Calculated properties

thermal ALD of CoSi2 on Si-terminated CoSi2(111) from Co(tmeda)Cl2, then SiH4, doses: 10 Pa for 2 s then 100 Pa for 10 s, with 5 s purges, tmeda: tetramethylethylenediamine by a mean-field microkinetic model on RPBE//rev-vdW-DF2 (worse than guessing on published processes) (remark: this model missed its lab check; growth from the precursor alone may be false; the precursor already loosens a ligand as it lands; the model has no sink for the precursor's carbon, so any that stays limits growth; some by-products' volatility is assumed; saturation is unsure, as dense layers rebuild the surface; no growth of CoSi2; that may be false, as this functional puts deposition too far uphill; not yet steady) -> net Co growth per cycle (100 °C) 0.00 atoms/nm², net Si growth per cycle (100 °C) 0.00 atoms/nm²